crystal; space group; system; method; result
Ge2Sc2S5; P-3m1; sheet, 2 layers; hybrid DFT (HSE06); computed band gap Eg 1.41 eV
SnGeO4; I4_1md; (110) surface plane, 4.7 Å film; DFT-PBE; ionization energy 8.17 eV